Formula  Symmetry  Theory  Result
aluminum niobium molybdenum oxide (AlNbMoO7)  Cm  r2SCAN+rVV10  density ρ 4.35 g/cm^3; ΔE vs. competing phases 112 meV/atom; cohesive energy 6.25 eV atom⁻¹
calcium zinc manganese nitride (CaZnMnN2)  P3m1  r2SCAN meta-GGA  shear modulus of elasticity 75 GPa; tensile modulus 188 GPa